Formula  Space group  System  Method  Result
La4Sb3Te  I4/mmm  -  r²SCAN+rVV10  volumetric mass density 6.31 g/cm^3; energy above the lowest-energy combination of other phases 0 meV atom⁻¹; cohesive energy of the solid 5.12 eV per atom; DOS at EF 0.29 per eV per atom
Zr3ZnGa3 intermetallic  C2/m  (20-1) face  r²SCAN  surface energy σ 1.61 J/m^2
Ge2Te3  P-3  -  r²SCAN  volumetric mass density 4.36 g/cm^3; energy above the lowest-energy combination of other phases -6 meV atom⁻¹; cohesive energy of the solid 2.98 eV per atom
Ca3HoPd4  P4/mmm  -  r²SCAN  V/N 21.4 Å3/atom